r²SCAN run on Al4CdO7 (No. 15) finished: c_V(298 K) = 0.600 J/g·K
r²SCAN run on Al2O4Sr (No. 173) finished: k²_max (thickness-shear mode) = 0.1 %, maximum effective transverse piezoelectric stress constant of a clamped thin film = 0.10 C m⁻², largest energy harvesting figure of merit e_31,f²/ε = 0.1 GPa